Within DFT (r2SCAN), orthorhombic Mo3Ru3Co2 (Pmm2) is found to have a magnetic moment of 0.34 μ_B/atom.
tetragonal Mo3Fe2 (P4/mmm) was studied in DFT (LDA), where its magnetic moment equals 0.67 μ_B/atom.
Within DFT (PBEsol), orthorhombic VNi3Se4 (Ima2) is found to have a magnetic moment of 0.06 μ_B/atom.
tetragonal Ni5PdAl2 (I4/mmm) was studied in hybrid DFT (HSE06), where its magnetic moment equals 0.30 μ_B/atom.